{"compound": "InGaZnO4", "space_group": "P2/m", "system": "Au on Ga's site, Ga and Zn ordered in rows, charge -1, spin 1/2, about Cs symmetry, nucleus: Au with 5 O at 2.07 to 2.35 Å, part of the defect and with the most spin", "method": "PBEsol on HSE06 geometries", "remark": "transition-metal guests' couplings missed their lab check; the orbital term is left out, and may be large", "isotropic HFCC of gold-197 [MHz]": 53.2, "¹⁹⁷Au hyperfine anisotropy parameter (A∥ − a_iso)/2 [MHz]": 19.9}
{"compound": "silicon", "system": "substitutional Bi atom adjacent to a substitutional Au atom, charge +1, spin 3/2, about C3v symmetry, nucleus: Au with 3 Si at 2.41 Å and 1 Bi at 2.75 Å, part of the defect and with the most spin", "method": "hybrid DFT (HSE06)", "remark": "transition-metal guests' couplings missed their lab check; the ground state is unsure; the orbital term is left out, and may be large", "isotropic HFCC of gold-197 [MHz]": 15.2, "¹⁹⁷Au hyperfine anisotropy parameter (A∥ − a_iso)/2 [MHz]": -4.57}